DFT results

With GGA-PBE, we obtain for AgPb (Pm3̄m) a D(E) averaged from about 0.2 eV below to about 0.2 eV above E_F of 0.371 states/eV per atom and an average Fermi velocity of 10.78 10⁵ m/s.
With LDA (VWN), we obtain for a thin (001)-oriented layer of Co₃Pd₂ (thickness ≈ 8 Å, indexed as {210} in the underlying cubic cell) a D(E) averaged from about 0.2 eV below to about 0.2 eV above E_F of 1.216 states/eV per atom, an electron spin polarization in an energy window around E_F of -74.00 % and a largest atomic spin magnetic moment of 1.917 μB.
With rSCAN, we obtain for a B20 MnGe(001) slab (4.7 Å thick) a D(E) averaged from about 0.2 eV below to about 0.2 eV above E_F of 0.492 states/eV per atom, an electron spin polarization in an energy window around E_F of 16.60 % and a largest atomic spin magnetic moment of 3.189 μB.
Calculations on substitutional B on the Si site (B(Si)) in alpha-cristobalite SiO₂ (P4₃2₁2) (dopant: B, 12.5%) with r²SCAN yield a total magnetic moment per cell of 1 μB and a largest atomic spin magnetic moment of 0.223 μB.
Calculations on an InGaSbBi(112̄0) slab (R3m) (4.5 Å thick) with PET-MAD-S 1.6 (machine-learned potential) yield a surface energy per unit area of 0.34 J/m2.
With DFT-LDA, we obtain for CaCu5-type YCo₅ a formation energy from the elements of -0.08 eV atom⁻¹.
With optB88-vdW, we obtain for a PdSi(001) slab (P2₁3) (4.9 Å thick) a work function Φ of 4.85 eV.
With PET-OMat-S (machine-learned potential), we obtain for Cd₆Te₅Se (Cm) a V/N of 35.2 Å³ per atom.